First-principles data

At the DFT (PBEsol) level, a neutral nickel antisite on the yttrium site in YNiO<sub>3</sub> (yttrium nickelate) (space group No. 167) (cell size N<sub>atoms</sub> = 40) (remark: doubtful) shows a spin polarisation near the Fermi level of 15.69 %.
According to DFT (PBEsol), the (001) surface of HoAu2 (space group I4/mmm) (9.0 Å film) has a spin polarisation near the Fermi level of -82.53 % and a largest spin moment on one atom of 3.518 μB.
At the HISS level, a (110) film of EuIn<sub>4</sub> (ca. 9 Å thick, outermost indium exchanged for tin) shows a spin polarisation near the Fermi level of 0.53 % and a largest spin moment on one atom of 7.026 μB.
At the r2SCAN+D3(BJ) level, substitutional chlorine on the fluorine site in elpasolite Rb<sub>2</sub>NaTiF<sub>6</sub> (1 out of 24) shows a spin polarisation near the Fermi level of 100 %, a net spin moment of the cell of 4 μB and a largest spin moment on one atom of 0.782 μB.
According to DFT (PBEsol), the Co<sub>2</sub>Pt (001) surface (space group No. 141) (film 16.4 angstroms in thickness) (remark: doubtful) has a spin polarisation near the Fermi level of -70.30 %.
According to SOGGA, the (100) surface of FeRh2Sn (space group I4/mmm) (8.2 Å film) (remark: doubtful) has a spin polarisation near the Fermi level of -39.25 %.
At the HSE06 hybrid DFT level, an ultrathin sheet of FeCoTe4 (space group P2/m) (1 ML) (remark: doubtful) shows a spin polarisation near the Fermi level of 15.16 %.
At the DFT (PBEsol) level, the (101) surface of Mn2Co4Ga2C (space group I4/mmm) (8.4 Å film) (remark: doubtful) shows a spin polarisation near the Fermi level of -13.93 %.
At the DFT (PBEsol) level, the Ti<sub>5</sub>NiGa<sub>4</sub> (110) surface (space group No. 123) (film 3.9 angstroms in thickness) shows a spin polarisation near the Fermi level of -19.33 % and a largest spin moment on one atom of 0.758 μB.
According to optPBE-vdW, Ti<sub>6</sub>Ga<sub>2</sub>C (space group No. 225) (remark: doubtful: the average over energy may be far from the value at the Fermi level itself, and can even change the other way) has a spin polarisation near the Fermi level of -2.87 %.
According to DFT (PBEsol), Ca<sub>4</sub>CoNiO<sub>6</sub> (space group No. 12) (remark: doubtful) has a spin polarisation near the Fermi level of -64.55 %.
According to MVS, RhNi2Pt2 (space group C2/m) has a spin polarisation near the Fermi level of -63.78 % and a largest spin moment on one atom of 1.037 μB.